r2SCAN run on V_O + 2 F near the a-HfO₂/a-InGa₃Zn₂O₈ interface, distance from interface 1 into the amorphous HfO₂: 1.0 Å (remark: one site in one model; includes a wider rearrangement of the stack; a lower structure may be missing; not checked against measurements) finished: F binding energy, positive when bound, referenced to 2 separate F_i 4.0 Å into a-HfO₂, E_F at the VBM of a-InGa₃Zn₂O₈ = 2.48 eV